Within optB88-vdW, the (11-20) surface of BaMg2Ag4Zn (space group R-3m) (11.5 Å film) (remark: doubtful: it includes the strain energy of another functional's geometry) is found to have a surface energy of 0.9 J/m².

a (11-20)-oriented KClF6 surface (space group No. 148) (slab thickness = 7.5 Å) was studied in r2SCAN, where its surface energy equals 0.1 J/m².

Within HSE06, the (001) surface of WRh3 (space group Pmmn) (9.5 Å film) (remark: doubtful: it includes the strain energy of another functional's geometry) is found to have a surface energy of 2.7 J/m².

Within r2SCAN+SOC, a (010)-oriented Rb2CuTaSe4 surface (space group No. 70) (slab thickness = 10.4 Å) (remark: doubtful: it includes the strain energy of another functional's geometry) is found to have a surface energy of 0.3 J/m².